With HSE06, we obtain for the HfTiCu3 (100) surface (P4/nmm) (film thickness 4.8 Å) a density of states within about 0.2 eV of the Fermi energy of 0.681 states/eV per atom. With optB88-vdW, we obtain for the (110) surface of MgScCu2 (Fm-3m) (4.5 Å film) a density of states within about 0.2 eV of the Fermi energy of 0.989 states/eV per atom.